DFT results

Mn2NiAu (P4/mmm), (110) surface, 8.3 Å film by PBEsol -> net magnetic moment μ 2.14 Bohr magnetons per atom
D03 GaFe3 (No. 225) by LDA -> net magnetic moment μ 1.43 Bohr magnetons per atom
CoPtFeMn(110) slab (No. 99), film thickness 8.2 Å by LDA -> net magnetic moment μ 2.17 Bohr magnetons per atom
cubic GaMn3 (No. 225) by LDA (remark: not the ground state) -> net magnetic moment μ 0.00 Bohr magnetons per atom [measured: GaMn3 (cubic D0_3, Fm-3m): saturation moment per atom = 0.133 μB (film, 300 K, on V-buffered MgO, possible atomic disorder)]
Ni2Pt (No. 11) by r2SCAN -> net magnetic moment μ 0.67 Bohr magnetons per atom
B2 CoHf (No. 221) by PBE (remark: not the ground state; doubtful) -> net magnetic moment μ 0.40 Bohr magnetons per atom
Ni3VTe8 (No. 12), sheet, 1 ML by HSE06 (remark: doubtful: the cells may be in different spin or electronic states, so their differences needn't come from the stated change) -> net magnetic moment μ 0.15 Bohr magnetons per atom
spinel CdCr2Se4 (Fd-3m) by mBJ -> net magnetic moment μ 0.86 Bohr magnetons per atom [measured: saturation moment per atom = 0.86 μB (spinel, 4.2 K)]
MnCrTe2(11-20) slab (No. 160), film thickness 8.9 Å by PBEsol -> net magnetic moment μ 2.08 Bohr magnetons per atom
SnVSe4 (No. 12) by r²SCAN+rVV10 -> net magnetic moment μ 0.19 Bohr magnetons per atom
FeCoNi (I4mm), (100) surface, 4.9 Å film by PBEsol -> net magnetic moment μ 1.68 Bohr magnetons per atom
hexagonal MnCoGe (P63/mmc), (11-20) surface, 8.2 Å film by PBEsol -> net magnetic moment μ 1.24 Bohr magnetons per atom
nickel (No. 139) by vdW-DF-C09 -> net magnetic moment μ 0.63 Bohr magnetons per atom [measured: Ni (Fm-3m): saturation moment per atom = 0.6 μB (bulk)]
iron rhodium, (110) film, thickness of about 8 Å, with substitution of the outermost Fe by Mg by r2SCAN -> net magnetic moment μ 1.21 Bohr magnetons per atom
orthorhombic manganese phosphide(001) slab (No. 62), film thickness 8.8 Å by r2SCAN -> net magnetic moment μ 1.22 Bohr magnetons per atom
Fe5Mn (No. 10) by r2SCAN -> net magnetic moment μ 2.03 Bohr magnetons per atom
Ni4SiGeO8 (No. 216) by r2SCAN (remark: doubtful) -> net magnetic moment μ 0.57 Bohr magnetons per atom
MnCdSe2(11-20) slab (No. 160), film thickness 4.3 Å by PBE -> net magnetic moment μ 1.25 Bohr magnetons per atom
SnVS3Se (No. 11), sheet, 2-layer stack by HSE06 -> net magnetic moment μ 0.17 Bohr magnetons per atom
NiCu (P-6m2), (11-20) surface, 8.6 Å film by PBEsol -> net magnetic moment μ 0.19 Bohr magnetons per atom
Cr3Nb2TaN6 (No. 157) by SCAN -> net magnetic moment μ 0.39 Bohr magnetons per atom
iron monoaluminide(110) slab (No. 221), film thickness 4.0 Å by PW91 -> net magnetic moment μ 0.99 Bohr magnetons per atom
NiPdFeMn (No. 99) by PBEsol -> net magnetic moment μ 1.84 Bohr magnetons per atom
NiCo2Ir, (100) film, ~10 Å slab cut parallel to {100} of the tetragonal parent structure, with Pt occupying the outermost Co sites by PBEsol -> net magnetic moment μ 0.98 Bohr magnetons per atom